Calculated properties

Ge dangling bond backed by two Ge atoms and one Si atom near the interface of SiO2 on Si0.25Ge0.75(001) at its own lattice constant, 0.5 Å into the Si0.25Ge0.75 from interface 2 | HSE (remark: one site in one model; one charge is only metastable; this method failed its lab check on Si and SiC) | thermodynamic charge transition level ε(+1/0) referenced to the Si0.25Ge0.75 valence band maximum -0.54 eV